BiSb3S4Te2 (space group Cm)
functional: r2SCAN0
remark: doubtful: it includes the strain energy of another functional's geometry
mixing energy relative to Bi2S2Te and Sb2S2Te in the R3m structure: -14.71 meV per atom